Calculated properties

formula	symmetry	method	maximum magnetic moment on an individual atom [μ_B]	net magnetization [T]	energy of the lowest non-ferromagnetic order relative to the ferromagnetic state [meV per magnetic atom]
Ni7Ga16SeS32	C2/m	r²SCAN+rVV10	1.41	0.02	-20